{"formula": "Sr2SiTe2Se2", "sg": "P21/m", "xc": "r²SCAN+rVV10", "energy above hull [meV/atom]": 0.0, "cohesive energy [eV/atom]": 4.15, "density [g/cm³]": 4.84, "formation energy with spin-orbit coupling [eV/atom]": -1.411}